DFT results

## ScIn2Al [P4/mmm]
DFT-HSE06 results
elastic stiffness coefficient c33: 121.3 GPa
elastic stiffness coefficient c44: 32.08 GPa
Poisson's ratio (Hill): 0.283
polycrystalline longitudinal sound velocity: 4.459 km s⁻¹
transverse elastic wave velocity in the polycrystal: 2.453 km s⁻¹
elastic Debye temperature θD: 296.2 K

## Sr2PtI [P21/m]
DFT-r2SCAN results
bulk modulus K: 32 GPa

## monoclinic Ba2HgO2Br2 [C2/m, no. 12], [001] axis strained uniaxially by +2.4%
r2SCAN+D4 results
remark: without LO-TO splitting
highest Γ-point phonon frequency: 588 cm⁻¹

## rhombohedral ordered Sr0.5Ca1.5Ag3In [R3m, no. 160]
WC results
density of states within about 0.4 eV of the Fermi energy: 0.499 states/eV per atom

## monoclinic Gd3RbNa2S6 [C2/m, no. 12]
B1WC results
computed electronic band gap: 2.91 eV

## orthorhombic NbVFe [Imma, no. 74], (010)-plane biaxial strain: +1.2%
BLYP results
density of states within about 0.2 eV of the Fermi energy: 1.401 states/eV per atom

## monoclinic AuPb [P2_1/m, no. 11]
DFT-HSE06 results
density of states within about 0.2 eV of the Fermi energy: 0.365 states/eV per atom

## tetragonal HfRu2Si2 [I4/mmm, no. 139], at the lattice parameters of HfNi2Si2
HSE12s+SOC results
computed electronic band gap: 0.00 eV

## GaSiO3 [P-31m], +0.75% shear strain between [0001] and [11-20]
r2SCAN+D4 results
remark: without LO-TO splitting
highest Γ-point phonon frequency: 834 cm⁻¹

## orthorhombic Sb2Se3 [Pnma], -3% biaxial strain in the (010) plane
sX-LDA results
computed minimum vertical band gap: 1.077 eV
experiment: unstrained Sb2Se3 (Pnma): smallest direct gap = 1.22 eV

## Al4SnO8 [C2/m]
HSE06+BSE results
binding energy of the lowest Q = 0 exciton: 0.894 eV
real part of the complex refractive index at 589 nm with excitonic effects: 1.751

## Ta2ZrWC3 [R3m]
OFR2 results
computed electronic band gap: 0.00 eV